DFT results

LAK on r2SCAN geometries run on cubic SrTiO3 (Pm-3m) with Ta on 12.5% of the Ti sites (2.1×10²¹ cm⁻³), periodic array of neutral dopants, at the undoped r2SCAN lattice, no spin-orbit coupling (remark: not checked against measurements; forms that distort the whole host were lower) finished: mean position above Ev of the Ta d level in the conduction band = 5.56 eV, lower edge of the resonant Ta d level in the CB with respect to the VBM = 5.21 eV, high-energy edge of the tantalum d level in the conduction band, measured from the top of the valence band = 5.95 eV, occupancy of the Ta d level in the conduction band = 0.0 %, Ta character of the Ta d level in the conduction band = 58 %